Computed values

Compound; Case; Method; Remark; ¹⁷O QCC (C_Q) [MHz]
amorphous InGaZnO4 (cooled at 3 K/ps); "O atom (bonded to 2 In and 2 Zn; 2.80 Å from the defect) at an O vacancy holding two H (charge 0; as two H on metals; the missing O was bonded to 2 In and 1 Zn; nearest metals In at 2.0 Å, In at 2.1 Å, Zn at 2.2 Å, Ga at 2.9 Å and Zn at 3.3 Å)"; HSE06 on r2SCAN geometries; "such values missed their lab check; a learned potential made the glass"; -2.76